{"compound": "orthorhombic SrIrNi", "space_group": "Imma", "method": "DFT-PBEsol", "DOS near EF (about ±0.4 eV) [states/eV per atom]": 0.780}
{"compound": "tetragonal CaLa5", "space_group": "P4/mmm", "system": "Hf_{Ca} center, on 1 of 4 sublattice sites", "method": "optB88-vdW", "DOS near EF (about ±0.4 eV) [states/eV per atom]": 1.574}
{"compound": "trigonal Ca3Cu2Ni2As4", "space_group": "P-3m1", "system": "Ti_{Ca} center (next to 6 As and 6 Cu), on 1 of 9 sublattice sites", "method": "r²SCAN+rVV10", "DOS near EF (about ±0.4 eV) [states/eV per atom]": 0.419, "degree of spin polarisation around EF [%]": 15.36, "total spin moment per cell [μ_B]": 1.205, "largest local spin magnetic moment μ_spin [μ_B]": 1.303}
{"compound": "tetragonal Ca2Ni3ZnSi4", "space_group": "P-4m2", "method": "DFT-r2SCAN", "DOS near EF (about ±0.4 eV) [states/eV per atom]": 0.422}
{"compound": "LaCu3Ga4", "space_group": "P4/mmm", "system": "neutral H interstitial, 32-atom cell", "method": "SOGGA", "DOS near EF (about ±0.4 eV) [states/eV per atom]": 0.420}
{"compound": "triclinic ordered Zr0.5Ti0.5Zn2Al5", "space_group": "P-1", "method": "DFT-HSE06", "DOS near EF (about ±0.4 eV) [states/eV per atom]": 0.251, "ΔH_mix relative to TiZn2Al5 (C2/m) and ZrZn2Al5 (C2/m) [meV/atom]": 6.657}
{"compound": "Cr3C2", "space_group": "Cmcm", "system": "Sb substituting for Cr (site 1 of 2), 1 in 18", "method": "BEEF-vdW", "DOS near EF (about ±0.4 eV) [states/eV per atom]": 0.813}
{"compound": "2H-metallic silver", "system": "Ni_{Ag} center, on 1 of 36 sublattice sites", "method": "DFT-r2SCAN", "DOS near EF (about ±0.4 eV) [states/eV per atom]": 0.324}
{"compound": "orthorhombic Sc7Co2Se2", "space_group": "Imm2", "method": "DFT (LDA)", "DOS near EF (about ±0.4 eV) [states/eV per atom]": 0.901}
{"compound": "tetragonal HfPt6Cu", "space_group": "P4/mmm", "system": "V_{Hf}⁰ center, 32-atom simulation cell", "method": "DFT-HSE06", "DOS near EF (about ±0.4 eV) [states/eV per atom]": 0.679}
{"compound": "rhombohedral ScRh3Si7", "space_group": "R-3c", "method": "vdW-DF2", "DOS near EF (about ±0.4 eV) [states/eV per atom]": 0.245}
{"compound": "hexagonal ScRh3B4", "space_group": "P6_3/m", "method": "HISS", "DOS near EF (about ±0.4 eV) [states/eV per atom]": 0.122}
{"compound": "cubic NpPd3", "method": "DFT (LDA)", "DOS near EF (about ±0.4 eV) [states/eV per atom]": 2.083, "largest local spin magnetic moment μ_spin [μ_B]": 3.161, "observed": "ordered moment 2 μB (AuCu3 type, for Np, neutron diffraction or Mössbauer)"}
{"compound": "monoclinic ordered Ge2.5Si1.5C3", "space_group": "Cm", "method": "r²SCAN+SOC", "DOS near EF (about ±0.4 eV) [states/eV per atom]": 0.093}
{"compound": "tetragonal MoSn2", "space_group": "I4/mcm", "system": "Cd_{Sn} center, on 1 of 16 sublattice sites", "method": "DFT (LDA)", "DOS near EF (about ±0.4 eV) [states/eV per atom]": 0.486}
{"compound": "Sr2Ag3AlSn4", "space_group": "P-4m2", "system": "neutral Al-on-Sn antisite (site 3 of 3), 30-atom cell", "method": "DFT-HSE06", "DOS near EF (about ±0.4 eV) [states/eV per atom]": 0.243}
{"compound": "CuAl2-type Ta2Ni", "system": "Mg_{Ta} center, on 1 of 16 sublattice sites", "method": "r²SCAN+rVV10", "DOS near EF (about ±0.4 eV) [states/eV per atom]": 0.838}
{"compound": "Ca5Si2Bi", "space_group": "Fmmm", "method": "r²SCAN-L", "DOS near EF (about ±0.4 eV) [states/eV per atom]": 0.307}
{"compound": "tetragonal Zr2MnZn", "space_group": "P4/mmm", "system": "V_{Zn}⁰ center, 32-atom simulation cell", "method": "DFT-HSE06", "DOS near EF (about ±0.4 eV) [states/eV per atom]": 0.593}
{"compound": "tetragonal La12Y3Sc", "space_group": "P4/mmm", "method": "DFT-PBEsol", "DOS near EF (about ±0.4 eV) [states/eV per atom]": 1.462}
{"compound": "cubic CaYAgCu", "space_group": "F-43m", "system": "Ca_{Y}⁰ center, 32-atom simulation cell", "method": "DFT-HSE06", "DOS near EF (about ±0.4 eV) [states/eV per atom]": 0.598}
{"compound": "hexagonal Rh2Al5", "space_group": "P6_3/mmc", "system": "Sn_{Al} center (next to 8 Al and 4 Rh), on 1 of 20 sublattice sites", "method": "HSE12s", "DOS near EF (about ±0.4 eV) [states/eV per atom]": 0.186}
{"compound": "rhombohedral YZr2Cu9", "space_group": "R-3m", "system": "Y_{Zr}⁰ center, 36-atom simulation cell", "method": "HSE12s", "DOS near EF (about ±0.4 eV) [states/eV per atom]": 0.558}
{"compound": "rhombohedral Ta2Ti3C5", "space_group": "R-3m", "system": "Ge_{C} center (next to 6 Ti), on 1 of 20 sublattice sites", "method": "BEEF-vdW", "DOS near EF (about ±0.4 eV) [states/eV per atom]": 0.302}